Computed values

According to DFT-r2SCAN, FeMnWTi in No. 216 has a free-carrier plasma frequency of 3.62 eV, a square root of the mean-square Fermi velocity of 3.40 ×10⁵ m/s and an interconnect figure of merit ρλ of 13.5 ×10⁻¹⁶ Ω m².

At the DFT-r2SCAN level, Y8As3Se5 in No. 166 shows a bandwidth of hyperbolic dispersion of 0.00 eV and an average interband ε₂ between 800 and 2500 nm of 6.8.

According to r2SCAN+rVV10, AgTlNaCl3 in No. 11 has a conduction-band effective mass of 0.80 mₑ.

At the DFT-r2SCAN level, Ga3Au4Ca2Sb in No. 115 shows a bulk resistivity times mean free path along the axis where the product is largest of 23.4 ×10⁻¹⁶ Ω m².

At the DFT-HSE06 level, Sr3In2(SeO3)6 in R-3c shows a calculated band gap of 5.3 eV.

According to DFT-r2SCAN, LiZnGaF6 in P42nm has a hull distance of 0.0 meV/atom, a cohesive energy of the solid of 4.13 eV/atom and a calculated density of 4.41 g/cm^3.

According to r2SCAN+U, TiLiSi2O6 in No. 15 has a C46 of 2.8 GPa.

According to DFT-HSE06, triplite-type Co2PO4F in No. 15 has a calculated smallest direct gap of 4.89 eV.

According to r2SCAN shifted to the HSE06 gap, ZnAcGeH in No. 156 has an ordinary-ray index of refraction at a wavelength of 589 nm of 6.57 and a refractive index at 589 nm for light polarized along c of 6.91.

At the DFT-r2SCAN level, Mn3Fe9C4 in P1 shows a Mn 3d projected DOS at the Fermi level (states/eV per Mn atom) of 0.45, a Fe 3d projected DOS at the Fermi level (states/eV per Fe atom) of 0.40 and a C 2p projected DOS at the Fermi level (states/eV per C atom) of 0.15.

According to DFT-r2SCAN, Pt4Er3 in No. 148 has a bandwidth of hyperbolic dispersion of 0.00 eV and an average interband ε₂ between 800 and 2500 nm of 44.

At the r2SCAN+rVV10 level, Tb4SiBr6 in No. 55 shows a Bader volume averaged over Tb sites of 17.9 Å^3, a Bader volume averaged over Si sites of 31.4 Å^3 and a Bader volume averaged over Br sites of 37.3 Å^3.

According to DFT-r2SCAN, Al10Mn2Ca in No. 63 has an average Bader charge of Ca of 1.31 e, an average Bader charge of Mn of -1.71 e and an average Bader charge of Al of 0.21 e.

According to r2SCAN+rVV10, Cs3RbAg2As2 in Pm has a NN Ag–As separation of 2.53 Å, a NN Rb–As separation of 3.64 Å, a NN Cs–As separation of 3.65 Å and a NN Cs–Rb separation of 3.69 Å.

At the DFT-HSE06 level, Bi2Ba3Te2S4 in No. 166 shows a calculated smallest direct gap of 1.18 eV, a calculated fundamental gap including spin–orbit effects of 0.31 eV and a calculated direct gap Eg,dir with spin-orbit coupling included of 0.31 eV.

According to r2SCAN+rVV10, tin sesquiselenide (Sn2Se3) in No. 167 has a C11 of 68.4 GPa, a C12 of 45.3 GPa, a C13 of 46.7 GPa, a C33 of 91.4 GPa, a C44 of 17.4 GPa and a C14 of -2.0 GPa.